At the SevenNet-0 (machine-learned potential) level, a nanosheet of platinum sulfide (PtS2) shows an average in-plane Young's modulus of the sheet of 34.47 N/m.
According to MACE-MPA-0 (machine-learned potential), monoclinic C2Si3 (Cm) (-3.6% strain applied along the [100] axis) has a cell volume per atom of 11.9 Å3/atom.
At the PET-OMat-S (machine-learned potential) level, monoclinic palladium nickel silicide (PdNi3Si4) (Pm) (+3% isotropic strain within the (001) plane) shows a strain energy of 15.03 meV per atom and a mean biaxial stress (tension positive) of 5.915 GPa.
According to GGA-PBEsol, luzonite Ga0.75Al0.25As (P-43m) has a cell volume per atom of 22.7 Å3/atom.
At the PBE+D3(BJ) level, rhombohedral ordered AlP0.75As0.25 (R3m) (remark: doubtful: it includes the strain energy of another functional's geometry) shows a ΔHf of -0.53 eV/atom.
According to GGA-PBE, tetragonal hafnium zirconium titanium sulfide (HfZr2TiS8) (P-4m2) has a cell volume per atom of 20.1 Å3/atom.
According to r²SCAN, monoclinic ordered W0.125Mo0.875N (Cm) has a calculated energy band gap of 0.00 eV.
At the GGA-PBE level, trigonal C2Hf3Mo3N4 (P-3m1) (at a pressure of 10 GPa) shows an electronic DOS in a window of about ±0.4 eV centered on the Fermi energy of 0.429 states/eV per atom.